Compound & Symmetry & Functional & Result \\
\hline
Ca7CuO12Pt2 & C2, #5 & r²SCAN & elastic stiffness C46 10.4 GPa \\
AlCo2Ho6 & Immm, #71 & r²SCAN & elastic stiffness C44 32.0 GPa; elastic stiffness C55 27.6 GPa; elastic stiffness C66 31.9 GPa \\